First-principles data

Calculations on ordered MgSe0.25Te0.75 (space group P3m1) (-0.5% (0001) biaxial strain) with DFT (LDA) yield an out-of-plane strain ε⊥ for the (0001) orientation of 0.482 %.
Calculations on Bi2S3 (space group R-3m) (-1.5% (0001) biaxial strain) with r2SCAN+D3(BJ) yield an out-of-plane strain ε⊥ for the (0001) orientation of 1.561 %.
With PBE+D3(BJ), we obtain for 2H-WSe2 (-2.4% (0001) biaxial strain) an out-of-plane strain ε⊥ for the (0001) orientation of 0.948 %.
With DFT-PBEsol, we obtain for Ni9LaMg2 (space group R-3m) (+1% (0001) biaxial strain) an out-of-plane strain ε⊥ for the (0001) orientation of -0.691 %.